Computed values

Crystal; System; Method; Remark; C_Q(¹⁷O) [MHz]
amorphous InGaZnO4 (cooled at 3 K/ps); "O atom (bonded to 1 In and 2 Ga; 2.78 Å from the defect) at an O vacancy holding two H (charge 0; as two H on metals; the missing O was bonded to 2 In and 1 Zn; nearest metals In at 2.0 Å, In at 2.1 Å, Zn at 2.2 Å, Ga at 2.9 Å and Zn at 3.3 Å)"; LAK on r2SCAN geometries; "such values missed their lab check; a learned potential made the glass"; 4.95